Simulation summary

orthoferrite TbFeO3; revPBE+D3 (remark: of the electrons alone, at long wavelengths); refractive index 3.31; birefringence 0.192
sodium iodide (space group Fm-3m, No. 225); RPBE (remark: of the electrons alone, at long wavelengths); refractive index 1.77; birefringence 0.000; vs expt.: refractive index = 1.85 (298 K, Tl-activated)